{"compound": "Al6GaInSb8", "space_group": "#8", "method": "PBEsol", "calculated density [g/cm^3]": 4.591, "mean nearest-neighbour distance [Å]": 2.671, "unit-cell parameter a [Å]": 29.76, "lattice parameter b [Å]": 4.385, "lattice constant c [Å]": 7.567, "∠(a, c) of the conventional cell [deg]": 104.7}
{"compound": "GaIn3TeSe2S", "space_group": "#10", "method": "HSE06+D3", "calculated density [g/cm^3]": 5.141, "mean nearest-neighbour distance [Å]": 2.569, "unit-cell parameter a [Å]": 6.903, "lattice parameter b [Å]": 3.979, "lattice constant c [Å]": 17.21, "∠(a, c) of the conventional cell [deg]": 90.32}
{"compound": "PdPtSi4", "space_group": "Fdd2", "method": "r2SCAN", "calculated density [g/cm^3]": 7.193, "mean nearest-neighbour distance [Å]": 2.394, "unit-cell parameter a [Å]": 11.37, "lattice parameter b [Å]": 12.00, "lattice constant c [Å]": 5.600, "average nearest-neighbor distance around Pt (CN = 8) [Å]": 2.552}
{"compound": "Cd3CoO4", "space_group": "Pm-3m", "method": "PBEsol", "remark": "not the ground state", "calculated density [g/cm^3]": 7.803, "mean nearest-neighbour distance [Å]": 2.305, "unit-cell parameter a [Å]": 4.609, "average nearest-neighbor distance around Cd (CN = 6) [Å]": 2.305, "average nearest-neighbor distance around Co (CN = 6) [Å]": 2.305}
{"compound": "Mo3WRh8", "space_group": "Cm", "method": "r2SCAN", "calculated density [g/cm^3]": 12.62, "mean nearest-neighbour distance [Å]": 2.691, "unit-cell parameter a [Å]": 5.494, "lattice parameter b [Å]": 8.732, "lattice constant c [Å]": 7.233, "∠(a, c) of the conventional cell [deg]": 100.9}
{"compound": "SnGe2Si3N8", "space_group": "Cc", "method": "r2SCAN", "calculated density [g/cm^3]": 4.549, "mean nearest-neighbour distance [Å]": 1.766, "unit-cell parameter a [Å]": 8.103, "lattice parameter b [Å]": 14.11, "lattice constant c [Å]": 5.880, "∠(a, c) of the conventional cell [deg]": 91.69}
{"compound": "LiH4AsCO3", "space_group": "P21/c", "method": "HSE06+D3", "calculated density [g/cm^3]": 2.327, "mean nearest-neighbour distance [Å]": 1.321, "unit-cell parameter a [Å]": 9.544, "lattice parameter b [Å]": 4.637, "lattice constant c [Å]": 9.473, "∠(a, c) of the conventional cell [deg]": 96.58}
{"compound": "Sn4CdHgSe2Te4", "space_group": "C2", "method": "PBEsol", "calculated density [g/cm^3]": 7.178, "mean nearest-neighbour distance [Å]": 2.959, "unit-cell parameter a [Å]": 7.438, "lattice parameter b [Å]": 12.91, "lattice constant c [Å]": 7.403, "∠(a, c) of the conventional cell [deg]": 108.5}
{"compound": "ZnW2Cu12", "space_group": "C2/m", "method": "r2SCAN", "calculated density [g/cm^3]": 10.66, "mean nearest-neighbour distance [Å]": 2.537, "unit-cell parameter a [Å]": 4.525, "lattice parameter b [Å]": 7.812, "lattice constant c [Å]": 10.65, "∠(a, c) of the conventional cell [deg]": 98.19}
{"compound": "Zr4TiC4N", "space_group": "Imm2", "method": "r2SCAN", "calculated density [g/cm^3]": 6.380, "mean nearest-neighbour distance [Å]": 2.288, "unit-cell parameter a [Å]": 3.273, "lattice parameter b [Å]": 4.622, "lattice constant c [Å]": 16.34, "average nearest-neighbor distance around Ti (CN = 6) [Å]": 2.284}
{"compound": "CuCoC8N12", "space_group": "#65", "method": "r2SCAN+rVV10", "remark": "not the ground state", "calculated density [g/cm^3]": 2.026, "mean nearest-neighbour distance [Å]": 1.259, "unit-cell parameter a [Å]": 9.293, "lattice parameter b [Å]": 9.404, "lattice constant c [Å]": 7.254, "average nearest-neighbor distance around Cu (CN = 4) [Å]": 1.952}
{"compound": "Cd4S3Te", "space_group": "#8", "method": "r2SCAN", "calculated density [g/cm^3]": 5.046, "mean nearest-neighbour distance [Å]": 2.587, "unit-cell parameter a [Å]": 15.79, "lattice parameter b [Å]": 4.292, "lattice constant c [Å]": 7.390, "∠(a, c) of the conventional cell [deg]": 117.8}
{"compound": "Ga4Ir4Fe4Ti2ZrHf", "space_group": "#121", "method": "HSE06", "calculated density [g/cm^3]": 12.22, "mean nearest-neighbour distance [Å]": 2.604, "unit-cell parameter a [Å]": 6.052, "lattice constant c [Å]": 12.15, "average nearest-neighbor distance around Hf (CN = 8) [Å]": 2.653, "average nearest-neighbor distance around Zr (CN = 8) [Å]": 2.665}
{"compound": "AlB4N4P", "space_group": "Cm", "method": "r2SCAN", "calculated density [g/cm^3]": 3.331, "mean nearest-neighbour distance [Å]": 1.637, "unit-cell parameter a [Å]": 14.53, "lattice parameter b [Å]": 2.797, "lattice constant c [Å]": 4.003, "∠(a, c) of the conventional cell [deg]": 105.6}
{"compound": "CdSbAsO5", "space_group": "#2", "method": "r2SCAN", "calculated density [g/cm^3]": 5.658, "mean nearest-neighbour distance [Å]": 1.842, "unit-cell parameter a [Å]": 5.475, "lattice parameter b [Å]": 6.899, "lattice constant c [Å]": 6.946, "average nearest-neighbor distance around Sb (CN = 5) [Å]": 2.188}
{"compound": "ZnAu2CuBa4", "space_group": "#8", "method": "PBEsol", "calculated density [g/cm^3]": 6.839, "mean nearest-neighbour distance [Å]": 2.997, "unit-cell parameter a [Å]": 9.107, "lattice parameter b [Å]": 9.384, "lattice constant c [Å]": 13.01, "∠(a, c) of the conventional cell [deg]": 110.5}